Simulation summary

monoclinic C2H4N2Se2 in P21/c, no. 14 by r²SCAN → electron band mass 1.09 m_0
rhombohedral Hg5SSeTe3 in R3m, no. 160 by PET-OMAD-S (machine-learned potential) (remark: without LO-TO splitting) → highest phonon wavenumber at q = 0 (without LO–TO splitting) 244 cm-1
tetragonal P3Cl14Br in I4/m, no. 87, uniaxial strain ∥ [110]: -3% by r²SCAN → electron band mass 0.86 m_0
Cd2STe in R3m, R3m order with 12% unlike pairs by r²SCAN → volume 30.1 Å3/atom
monoclinic Fe5Al in C2/m, no. 12, ferromagnetic by LDA → density of electronic states g(E) within roughly 0.2 eV on either side of the Fermi level 0.903 states/eV per atom, spin polarization near the Fermi level 27.68 %, highest spin magnetic moment among all atomic sites 2.026 μB
hexagonal Re6CoNi in P-6m2, no. 187, in the unit cell of Cu6CoNi by SCAN → density of electronic states g(E) within roughly 0.2 eV on either side of the Fermi level 0.721 states/eV per atom
tetragonal Ti4NiAl5 in P4/mmm, no. 123 by r2SCAN+rVV10 → E_form -0.50 eV/atom
tetragonal Li4Cu5 in I4/mmm, no. 139 by MACE-MPA-0 (machine-learned potential) → polycrystalline shear modulus in the Voigt-Reuss-Hill approximation 26.11 GPa, Hill-averaged Young's modulus 68.39 GPa, elastic constant C11 113.1 GPa, elastic constant C12 19.66 GPa, elastic constant C13 47.51 GPa, elastic constant C33 82.63 GPa
PdTe5 in C2/m, +2% biaxial strain in the (001) plane, other dimensions held by r²SCAN → ⟨d_NN⟩ 2.816 angstrom, minimum distance from Te to its nearest neighbors 2.705 angstrom, largest Te–ligand distance in the first coordination shell 3.774 angstrom
rhombohedral Co2Ag3 in R-3m, no. 166 by GGA-PBEsol → volume 14.3 Å3/atom
monoclinic MoFe3B4 in Cc, no. 9 by GGA-PBEsol → net magnetization 0.32 μ_B/atom
VAu in Pm-3m by TM → E_form 0.17 eV/atom
cubic Co3Si in Pm-3m, no. 221 by SCAN → volume 11.0 Å3/atom
orthorhombic BaFePdP2 in F222, no. 22 by MACE-MPA-0 (machine-learned potential) → E_form -0.73 eV/atom
TiNb2Ru4Al in R-3m, +2% biaxial strain in the (0001) plane by r2SCAN+D3(BJ)-ATM → computed VBM–CBM gap 0.00 eV
tetragonal CuTa2Sb3 in P-4m2, no. 115 by PET-OMAD-S (machine-learned potential) → polycrystalline shear modulus in the Voigt-Reuss-Hill approximation 74.64 GPa, Hill-averaged Young's modulus 189.3 GPa, elastic constant C11 189.8 GPa, elastic constant C12 121.6 GPa, elastic constant C13 88.13 GPa, elastic constant C33 252.7 GPa